Compound  Case  Theory  Remark  Result
α-cristobalite SiO2(101) with single silanols (one OH per surface Si) at 4.9 per nm²  reaction O-AlMe(OiPr)* + NH3 → O-Al(NH2)(OiPr)* + CH4 (co-reactant's ligand exchange; following O-H* + AlMe2(OiPr) → O-AlMe(OiPr)* + CH4; the grafted Al is bonded to one O and one OH of the surface), 1.63 nm² cell  transition-state theory on ωB97M-V//r²SCAN+rVV10 with a CCSD(T) cluster correction  r2SCAN+rVV10 missed its lab check on barriers  log10[k(300 °C)/s⁻¹], starting from the adsorbed state -1.7; log10[k(400 °C)/s⁻¹], starting from the adsorbed state 0.5
otherwise H-covered Si(001)-2×1  reaction C2H2(g) → C2H2* (addition to dangling bonds; one C atom bonds to each site) at the two atoms of one dimer (bare Ge and bare Ge), 2.36 nm² cell  transition-state theory on ωB97M-V//r²SCAN+rVV10  r2SCAN+rVV10 missed its lab check on barriers  log10[k(800 °C)/s⁻¹], starting from the adsorbed state 9.8; log10[k(1000 °C)/s⁻¹], starting from the adsorbed state 10.1